Ca2YMg3 in P4/mmm was studied in PET-MAD-S 1.6 (machine-learned potential) (remark: without LO-TO splitting), where its highest zone-center phonon equals 213 cm-1.
Within PET-OMat-S (machine-learned potential), CuGe4SSe4 in R3m is found to have a formation energy of -0.20 eV/atom.
HOF in P2_12_12_1 (at p = 3 GPa) was studied in HSE06+D3, where its lattice constant a equals 3.907 Å, its lattice constant b equals 4.703 Å, its lattice constant c equals 5.577 Å, its density equals 2.334 g/cm³, its mean distance to the nearest neighbour equals 1.134 Å and its shortest distance from O to its first shell of neighbours equals 0.993 Å.
Within vdW-DF-cx, PoGa2S4 in I4/m ((001)-plane biaxial strain: +3.6%, cell clamped out of plane) is found to have an energy relative to the unstrained cell of 7.571 meV/atom and a mean in-plane stress, positive in tension of 1.463 GPa.